Calculated properties

| formula | system | theory | remark | result |
|---|---|---|---|---|
| amorphous Ga-Zn-O with Ga:Zn = 1:2 | Zn atom (bonded to 4 O at 1.93 to 2.09 Å), undefected host, quenched structure no. 4 | r2SCAN | such values missed their lab check; a learned potential made the glass | C_Q(⁶⁷Zn) 37.1 MHz; asymmetry parameter of the nuclear quadrupole interaction 0.35 |
| a parallel bilayer of MgI2 in AbC AbC stacking | sites lettered from the bottom, anions in capitals | rev-vdW-DF2 | not checked against measurements | in-plane rigid-layer mode frequency 13.1 cm-1; interlayer breathing frequency ωLB in the rigid-layer model 25.8 cm-1 |
| rutile (titania) | complex formed by a missing oxygen atom and a substitutional gallium impurity at the titanium site (V_O–Ga_Ti), charge 0, spin 1/2, about C1 symmetry, nucleus: Ga with 5 O at 1.83 to 1.95 Å, part of the defect, 7.3 Å from the atom with the most spin | PBEsol on HSE06 geometries | the defect's images may have set the spin's place; the isotropic part lacks core polarization | isotropic hyperfine parameter a(⁶⁹Ga) 1.52 MHz; anisotropic part (A∥ − a_iso)/2 of the ⁶⁹Ga hyperfine interaction -0.09 MHz |
| monoclinic zirconium oxide | complex formed by a substitutional germanium impurity at the zirconium site and a substitutional gallium impurity at the zirconium site (Ge_Zr–Ga_Zr), charge 0, spin 1/2, about C1 symmetry, nucleus: O with 1 Ga at 1.91 Å and 2 Zr at 2.21 to 2.25 Å, 2.26 Å from the atom with the most spin | HSE06 | a lower, rearranged state exists | isotropic ¹⁷O HFCC -66.9 MHz; anisotropic part b of the ¹⁷O hyperfine interaction (A∥ = a_iso + 2b) -60.8 MHz; eQV_zz/h at the ¹⁷O nucleus -4.84 MHz; nuclear quadrupole coupling asymmetry η 0.67; spin-up minus spin-down electron count in the atom's Voronoi cell 0.371 electrons; spin-up minus spin-down s occupation in the atom's PAW sphere 0.011 electrons |